Computed values

reaction Ni(iPr-amd)2* → Ni(CH3CH(CH2)NC(CH3)NCH(CH3)CH3)(iPr-amd)* + H* on Al/Ni-terminated NiAl(110) precovered with 2.4 CH3 per nm², 1.64 nm² cell, iPr-amd: N,N'-diisopropylacetamidinate | harmonic transition-state theory on RPBE//rev-vdW-DF2 (remark: may be too fast, as any rise to the separated fragments isn't counted; the reactant is unbound in this method, so this means little) | log10 of the forward rate constant in s⁻¹ (200 °C) -1.1 | log10 of the forward rate constant in s⁻¹ (300 °C) 1.4 | log10 of the forward rate constant in s⁻¹ (400 °C) 3.1
reaction Rh(acac)3* → Rh(acac)2* + acac* on Rh(111) precovered with 2.5 CH3 per nm², 1.57 nm² cell, acac: acetylacetonate | harmonic transition-state theory on RPBE//rev-vdW-DF2 (remark: the layer rearranges into a higher form than its reference, and a lower one may exist; the search may have missed a lower arrangement of the layer; DFT didn't follow the whole path; the saddle is mainly another motion than the bond's breaking; may be too fast, as any rise to the separated fragments isn't counted; the reactant is unbound in this method, so this means little) | log10 of the forward rate constant in s⁻¹ (200 °C) 2.0 | log10 of the forward rate constant in s⁻¹ (300 °C) 4.1 | log10 of the forward rate constant in s⁻¹ (400 °C) 5.6
the reaction cyclo[CH(O)CH2CH2CHCHCH]* + O* → cyclo[CH(O)CH2CHCHCHCH]* + OH* on Ru(10-15) | harmonic transition-state theory on r²SCAN+rVV10//rev-vdW-DF2 (remark: the same calculation in rev-vdW-DF2 missed its lab check on barriers) | log10 of the forward rate constant in s⁻¹ (200 °C, per site at unit coverages) -1.5 | log10 of the forward rate constant in s⁻¹ (300 °C, per site at unit coverages) 1.1 | log10 of the forward rate constant in s⁻¹ (400 °C, per site at unit coverages) 2.9 | log10 of the backward rate constant in s⁻¹ (300 °C, per site at unit coverages) -0.8
CH3C(CH3)OH* → CH3C(CH2)OH* + H* on Mo(110) | harmonic transition-state theory on rev-vdW-DF2 (remark: this method missed its lab check on barriers) | log10 of the forward rate constant in s⁻¹ (200 °C) 10.8 | log10 of the forward rate constant in s⁻¹ (300 °C) 11.2 | log10 of the forward rate constant in s⁻¹ (400 °C) 11.5 | log10 of the backward rate constant in s⁻¹ (300 °C, per site at unit coverages) 3.0
elementary step *CH3CH2CH3 → *CH3CH2CH2 + *H on the Ni/Si-terminated (010) facet of NiSi in the cell setting with b < a < c | harmonic transition-state theory on r²SCAN+rVV10//rev-vdW-DF2 (remark: the same calculation in rev-vdW-DF2 missed its lab check on barriers) | log10 of the forward rate constant in s⁻¹ (200 °C) -0.6 | log10 of the forward rate constant in s⁻¹ (300 °C) 1.6 | log10 of the forward rate constant in s⁻¹ (400 °C) 3.1 | log10 of the backward rate constant in s⁻¹ (300 °C, per site at unit coverages) -4.8 | log10 of the reaction probability per collision from the gas (300 °C) -10.6
surface reaction CH(ads) + O(ads) → OH(ads) + C(ads) on Ni(111) | harmonic transition-state theory on optB88-vdW//rev-vdW-DF2 (remark: the same calculation in rev-vdW-DF2 missed its lab check on barriers) | log10 of the forward rate constant in s⁻¹ (200 °C, per site at unit coverages) -5.3 | log10 of the forward rate constant in s⁻¹ (300 °C, per site at unit coverages) -2.0 | log10 of the forward rate constant in s⁻¹ (400 °C, per site at unit coverages) 0.3 | log10 of the backward rate constant in s⁻¹ (300 °C, per site at unit coverages) 3.7
the reaction C2H4* → CH2CH* + H* on Mo/Si-terminated tetragonal MoSi2(110) | harmonic transition-state theory on r²SCAN+rVV10//rev-vdW-DF2 (remark: the same calculation in rev-vdW-DF2 missed its lab check on barriers) | log10 of the forward rate constant in s⁻¹ (200 °C) 7.4 | log10 of the forward rate constant in s⁻¹ (300 °C) 8.5 | log10 of the forward rate constant in s⁻¹ (400 °C) 9.2 | log10 of the backward rate constant in s⁻¹ (300 °C, per site at unit coverages) 10.0 | log10 of the reaction probability per collision from the gas (300 °C) 0.0
reaction CH* → C* + H* on Ni-terminated δ-Ni2Si(100) (axes b < a < c) | harmonic transition-state theory on r²SCAN+rVV10//rev-vdW-DF2 (remark: the same calculation in rev-vdW-DF2 missed its lab check on barriers) | log10 of the forward rate constant in s⁻¹ (200 °C) 3.1 | log10 of the forward rate constant in s⁻¹ (300 °C) 5.0 | log10 of the forward rate constant in s⁻¹ (400 °C) 6.3 | log10 of the backward rate constant in s⁻¹ (300 °C, per site at unit coverages) 8.8
Ta(NH2)Cl(a) + H(a) → Ta(NH2)(a) + HCl(a) on an ε-TaN(10-11) slab terminated by N atoms | harmonic transition-state theory on rev-vdW-DF2 (remark: this method missed its lab check on barriers; freeing the products takes more than this barrier; only an estimate, as no saddle converged; a reactant or product has no intact minimum) | log10 of the forward rate constant in s⁻¹ (200 °C, per site at unit coverages) -18.7 | log10 of the forward rate constant in s⁻¹ (300 °C, per site at unit coverages) -13.1 | log10 of the forward rate constant in s⁻¹ (400 °C, per site at unit coverages) -9.1
Ir–hfac bond cleavage on Ir(211) (Ir(hfac)(CO)* → Ir(CO)* + hfac*), hfac: hexafluoroacetylacetonate | harmonic transition-state theory on r²SCAN+rVV10//rev-vdW-DF2 (remark: the same calculation in rev-vdW-DF2 missed its lab check on barriers; no saddle was found on the path) | log10 of the forward rate constant in s⁻¹ (200 °C) 10.8 | log10 of the forward rate constant in s⁻¹ (300 °C) 11.4 | log10 of the forward rate constant in s⁻¹ (400 °C) 11.9 | log10 of the backward rate constant in s⁻¹ (300 °C, per site at unit coverages) 8.2
elementary step Mo(CO)2* + * → Mo(CO)* + CO* on Si-terminated Mo3Si(110) | harmonic transition-state theory on rev-vdW-DF2 (remark: this method missed its lab check on barriers; no saddle, as the path falls straight to the products) | log10 of the forward rate constant in s⁻¹ (200 °C) 8.0 | log10 of the forward rate constant in s⁻¹ (300 °C) 8.8 | log10 of the forward rate constant in s⁻¹ (400 °C) 9.3 | log10 of the backward rate constant in s⁻¹ (300 °C, per site at unit coverages) 9.6
elementary step CH2NH* + * → CH2* + NH* on Si-terminated Mo5Si3(110) | harmonic transition-state theory on r²SCAN+rVV10//rev-vdW-DF2 (remark: the same calculation in rev-vdW-DF2 missed its lab check on barriers; a much lower path may exist) | log10 of the forward rate constant in s⁻¹ (200 °C) -4.6 | log10 of the forward rate constant in s⁻¹ (300 °C) -1.4 | log10 of the forward rate constant in s⁻¹ (400 °C) 0.8 | log10 of the backward rate constant in s⁻¹ (300 °C, per site at unit coverages) -7.3 | log10 of the reaction probability per collision from the gas (300 °C) 0.0
elementary step CHOH* → CH* + OH* on TiN(100) with mixed N/Ti termination | harmonic transition-state theory on optB88-vdW//rev-vdW-DF2 (remark: the same calculation in rev-vdW-DF2 missed its lab check on barriers) | log10 of the forward rate constant in s⁻¹ (200 °C) 10.9 | log10 of the forward rate constant in s⁻¹ (300 °C) 11.3 | log10 of the forward rate constant in s⁻¹ (400 °C) 11.6 | log10 of the backward rate constant in s⁻¹ (300 °C, per site at unit coverages) 3.1
CHC(C)NH2* → CC(C)NH2* + H* on Co(0001) | harmonic transition-state theory on RPBE//rev-vdW-DF2 | log10 of the forward rate constant in s⁻¹ (200 °C) 6.4 | log10 of the forward rate constant in s⁻¹ (300 °C) 7.6 | log10 of the forward rate constant in s⁻¹ (400 °C) 8.5 | log10 of the backward rate constant in s⁻¹ (300 °C, per site at unit coverages) 8.4
splitting of Al(C2H5)2Br* into Al(C2H5)Br* and C2H5* on Al-terminated γ-TiAl(110) | harmonic transition-state theory on optB88-vdW//rev-vdW-DF2 (remark: the same calculation in rev-vdW-DF2 missed its lab check on barriers; no saddle, as the path falls straight to the products) | log10 of the forward rate constant in s⁻¹ (200 °C) 12.9 | log10 of the forward rate constant in s⁻¹ (300 °C) 12.8 | log10 of the forward rate constant in s⁻¹ (400 °C) 12.8 | log10 of the backward rate constant in s⁻¹ (300 °C, per site at unit coverages) 11.2 | log10 of the reaction probability per collision from the gas (300 °C) 0.0
the reaction SiClOCH(CH2N(CH3)2)(CH3)* → dmap* + SiCl* on Si-terminated NiSi2(111), dmap: 1-dimethylamino-2-propoxide | harmonic transition-state theory on optB88-vdW//rev-vdW-DF2 (remark: the same calculation in rev-vdW-DF2 missed its lab check on barriers) | log10 of the forward rate constant in s⁻¹ (200 °C) 11.1 | log10 of the forward rate constant in s⁻¹ (300 °C) 11.4 | log10 of the forward rate constant in s⁻¹ (400 °C) 11.6 | log10 of the backward rate constant in s⁻¹ (300 °C, per site at unit coverages) 8.6
the reaction MoO2(NH)Cl2* → MoO2(NH)Cl* + Cl* on Mo/N-terminated β-Mo2N(001) | harmonic transition-state theory on RPBE//rev-vdW-DF2 | log10 of the forward rate constant in s⁻¹ (200 °C) 12.3 | log10 of the forward rate constant in s⁻¹ (300 °C) 12.5 | log10 of the forward rate constant in s⁻¹ (400 °C) 12.6
conversion of RhCl(CO)2* + Al* to Rh(CO)2* + AlCl* over RhAl(110) with a mixed Al–Rh termination | harmonic transition-state theory on r²SCAN+rVV10//rev-vdW-DF2 (remark: the same calculation in rev-vdW-DF2 missed its lab check on barriers; close to its periodic image, so may depend on the cell's size) | log10 of the forward rate constant in s⁻¹ (200 °C, per site at unit coverages) 8.9 | log10 of the forward rate constant in s⁻¹ (300 °C, per site at unit coverages) 9.7 | log10 of the forward rate constant in s⁻¹ (400 °C, per site at unit coverages) 10.3 | log10 of the backward rate constant in s⁻¹ (300 °C, per site at unit coverages) -5.0
the reaction IrF5* + AlH3F* → IrHF5* + AlH2F* on Al/Ir-terminated IrAl(110) | harmonic transition-state theory on r²SCAN+rVV10//rev-vdW-DF2 (remark: the same calculation in rev-vdW-DF2 missed its lab check on barriers; only an estimate, as no saddle converged) | log10 of the forward rate constant in s⁻¹ (200 °C, per site at unit coverages) 0.0 | log10 of the forward rate constant in s⁻¹ (300 °C, per site at unit coverages) 2.3 | log10 of the forward rate constant in s⁻¹ (400 °C, per site at unit coverages) 3.8
reaction cyclo[CH2CH2CHCHCH]* → CpH* + H* on Si-terminated IrSi(011) (axes b < a < c) | harmonic transition-state theory on RPBE//rev-vdW-DF2 | log10 of the forward rate constant in s⁻¹ (200 °C) 1.1 | log10 of the forward rate constant in s⁻¹ (300 °C) 3.2 | log10 of the forward rate constant in s⁻¹ (400 °C) 4.7 | log10 of the backward rate constant in s⁻¹ (300 °C, per site at unit coverages) 4.4
*SiHBr2 → *SiHBr + *Br on C54-TiSi2(111) (Si-terminated) | harmonic transition-state theory on r²SCAN+rVV10//rev-vdW-DF2 (remark: the same calculation in rev-vdW-DF2 missed its lab check on barriers; the saddle has no imaginary mode on a rigid slab) | log10 of the forward rate constant in s⁻¹ (200 °C) 11.7 | log10 of the forward rate constant in s⁻¹ (300 °C) 11.8 | log10 of the forward rate constant in s⁻¹ (400 °C) 11.9 | log10 of the backward rate constant in s⁻¹ (300 °C, per site at unit coverages) 9.7
CH3C(N)NC(CH2)O* → CH3C(N)NC(CH)O* + H* on Cu(111) | harmonic transition-state theory on r²SCAN+rVV10//rev-vdW-DF2 (remark: the same calculation in rev-vdW-DF2 missed its lab check on barriers) | log10 of the forward rate constant in s⁻¹ (200 °C) 0.4 | log10 of the forward rate constant in s⁻¹ (300 °C) 2.7 | log10 of the forward rate constant in s⁻¹ (400 °C) 4.3 | log10 of the backward rate constant in s⁻¹ (300 °C, per site at unit coverages) 7.6
the reaction CH3NH2* → CH3NH* + H* on Al/Co-terminated CoAl(110) | harmonic transition-state theory on RPBE//rev-vdW-DF2 | log10 of the forward rate constant in s⁻¹ (200 °C) 3.2 | log10 of the forward rate constant in s⁻¹ (300 °C) 4.9 | log10 of the forward rate constant in s⁻¹ (400 °C) 6.1 | log10 of the backward rate constant in s⁻¹ (300 °C, per site at unit coverages) 2.6 | log10 of the reaction probability per collision from the gas (300 °C) -8.4
CH3CH2OH* → CH2CH2OH* + H* on W(110) | harmonic transition-state theory on rev-vdW-DF2 (remark: this method missed its lab check on barriers) | log10 of the forward rate constant in s⁻¹ (200 °C) 6.2 | log10 of the forward rate constant in s⁻¹ (300 °C) 7.2 | log10 of the forward rate constant in s⁻¹ (400 °C) 7.8 | log10 of the backward rate constant in s⁻¹ (300 °C, per site at unit coverages) 2.1 | log10 of the reaction probability per collision from the gas (300 °C) -1.1
AlBrCl2(a) → AlBrCl(a) + Cl(a) on Al3Sc(111)-Al/Sc | harmonic transition-state theory on rev-vdW-DF2 (remark: this method missed its lab check on barriers) | log10 of the forward rate constant in s⁻¹ (200 °C) 10.6 | log10 of the forward rate constant in s⁻¹ (300 °C) 11.0 | log10 of the forward rate constant in s⁻¹ (400 °C) 11.2 | log10 of the backward rate constant in s⁻¹ (300 °C, per site at unit coverages) 9.8 | log10 of the reaction probability per collision from the gas (300 °C) 0.0